As1 Ca1 Si1 Zn2 (I4mm, tetragonal) | PET-OMat-S (machine-learned potential) | single-crystal elastic constant C11: 115.8 GPa | single-crystal elastic constant C12: 17.40 GPa | single-crystal elastic constant C13: 37.82 GPa | single-crystal elastic constant C33: 104.7 GPa | single-crystal elastic constant C44: -3.79 GPa